DFT results

When Rb4TlBr5 (I4) is calculated with DFT-PBEsol, the C44 is 3.75 GPa, the maximum zone-centre phonon frequency ω_max of the modelled cell is 94.96 1/cm, the ν (Hill average) is 0.300, the longitudinal sound speed in the polycrystalline material is 2.465 km/s, the shear sound speed (polycrystalline) is 1.318 km/s and the elastic Debye temperature θD is 129.2 K.
We ran DFT-PBEsol on Al3NAs2 (I-4m2) (+1.5% uniaxial strain along [110], other dimensions held) and found that its E_strained − E_unstrained is 2.000 meV/atom and its uniaxial stress (tension positive) is 2.456 GPa.
When Hf3B4 (Immm) is calculated with DFT-r2SCAN, the average DOS within approximately ±0.2 eV of the Fermi level is 0.301 states/eV per atom.
When InGaAlP3 (Cm) is calculated with PET-OMAD-S+D3(BJ) (machine-learned potential), the average volume per atom is 21.3 Å3/atom.
When CaRhAl5 (P4/mmm) is calculated with DFT-PBEsol, the a is 4.265 angstrom, the unit cell dimension c is 6.881 angstrom, the calculated density is 3.688 g cm⁻³ and the average nearest-neighbor distance is 2.655 angstrom.
We ran DFT-HSE06 on Ti2Mo2Ru (I4/mmm) and found that its E_form is -0.51 eV/atom.
We ran MACE-MPA-0 (machine-learned potential) on PdFeOTe (P4/nmm) (remark: doubtful: this method may have relaxed the cell to another structure than the given one) and found that its frequency of the lowest Γ-point optical mode (negative values denote imaginary frequencies) is 37.69 1/cm.
When Mg3ZnO4 (Pmmm) (-2.4% biaxial strain in the (001) plane) is calculated with r²SCANh, the calculated band gap Eg is 4.88 eV.
When KRbLi2Cd2O4 (Cm) is calculated with MACE-MPA-0 (machine-learned potential), the bulk modulus B is 51 GPa.
We ran r²SCAN+D3(BJ) on WMoS4 (P-6m2) (+1.5% biaxial strain in the (0001) plane) and found that its E_strained − E_unstrained is 7.143 meV/atom and its average in-plane stress (tensile positive) is 4.304 GPa.
We ran SevenNet-0 (machine-learned potential) on In3Al2P2Sb3 (R3m) (+3% biaxial strain in the (0001) plane) and found that its average volume per atom is 30.9 Å3/atom.
We ran PET-MAD-S 1.6+D3(BJ) (machine-learned potential) on tetragonal zirconia (+1% uniaxial strain along [100]) and found that its E_strained − E_unstrained is 0.957 meV/atom and its uniaxial stress (tension positive) is 2.638 GPa.